Simulation summary

Compound & System & Theory & Remark & Result \\
\hline
O vacancy with added N near the interface of amorphous HfO2 on monolayer MoS2 & 1.1 Å into the amorphous HfO2 from interface 1 & HSE06+D3(BJ) & one site in one model; a metastable level; the defect moves or rebonds away from this site; this method missed its lab check & transition level above valence band of monolayer MoS2 (+3/+2) 0.82 eV \\
O vacancy near the a-SiO2/monolayer-MoS2 interface & 5.5 Å into the amorphous SiO2 from interface 2, at a site bonded to 2 Si & HISS & one site in one model; a metastable level in HSE06; not converged with the cell's size; the same calculation in HSE06 missed its lab check & transition level above valence band of monolayer MoS2 (+2/+1) 0.11 eV \\